Q: What does r²SCAN on r²SCAN+rVV10 geometries give for a free-standing (001) film of 6 cation layers cut from monoclinic (P21/c) Hf0.5Zr0.5O2 (Hf and Zr in alternate planes, 2×1 cell, bare, doped with 1 Ce for Hf per 53 Å² cell, dopants in the outermost cation layer at the face with the lower vacuum level before doping) (remark: not checked against measurements)?
A: The solution energy per Ce, taking up fluorite CeO$_2$ and giving off monoclinic HfO$_2$ is -0.356 eV per Ce and the vacuum-level offset relative to its undoped value (high-E$_{vac}$ face minus low-E$_{vac}$ face, labelled prior to doping) is 0.63 eV.